At the r2SCAN+rVV10 level, Cs$_2$Ag$_2$F$_5$ (space group P4/mmm) (remark: the magnetic order is undecided) shows a magnetic moment of 0.04 μ_B/atom.
According to DFT-r2SCAN, Cu$_2$CdO$_2$ (space group P4$_1$2$_1$2) has a density ρ of 6.74 g/cm3, an energy above the lowest-energy combination of other phases of 50 meV atom⁻¹ and a cohesive energy of 3.66 eV/atom.
At the DFT-r2SCAN level, Ba$_2$Sc$_2$O$_5$ (space group Pbam) shows a computed minimum direct band gap of 3.28 eV.
At the DFT-r2SCAN level, KLiSi$_2$O$_5$ (space group Cm) shows an E$_f$ of -2.66 eV/atom.
At the DFT-r2SCAN level, Sc$_2$Zr$_6$In (space group P3m1) shows a volume of 23.2 Å^3/atom.
At the DFT-r2SCAN level, KGd$_4$N$_4$F (space group I4/m) shows a density ρ of 7.63 g/cm3, an energy above the lowest-energy combination of other phases of 169 meV atom⁻¹ and a cohesive energy of 5.54 eV/atom.
According to DFT-PBE, SrPtSi (space group P213) has an E$_f$ of -0.99 eV/atom.
At the r2SCAN+rVV10 level, PdSnI6 (space group R3) shows an E$_f$ of -0.27 eV/atom.
At the DFT-r2SCAN level, α-alane (aluminum hydride) shows an E$_f$ of -0.07 eV/atom. As measured, AlH3 (R-3c) has a formation enthalpy of -11.42 kJ/mol (α, 298 K).
According to rev-vdW-DF2, half-Heusler TaRuSb has a volume of 19.5 Å^3/atom.
According to r2SCAN+rVV10, Co2PtS3 (space group P-4m2) has a computed minimum direct band gap of 0.79 eV.
According to DFT-r2SCAN, CaLaNi$_2$C$_4$ (space group Amm2) has an incompressibility of 127 GPa.
According to r2SCAN+rVV10, Cr$_3$TeBr$_7$ (space group P3m1) has a magnetic moment of 0.82 μ_B/atom.
According to r2SCAN+rVV10, Eu3Al2P4 (space group C2/c) has an E$_f$ of -1.21 eV/atom.
According to DFT-r2SCAN, LaYCo$_{10}$ (space group P6/mmm) has an E$_f$ of -0.02 eV/atom.
At the DFT-r2SCAN level, V$_3$Re$_4$Si (space group Im$\bar{3}$m) shows a density ρ of 14.16 g/cm3, a cohesive energy of 6.49 eV/atom and a density of states at the Fermi level of 0.495 per eV per atom.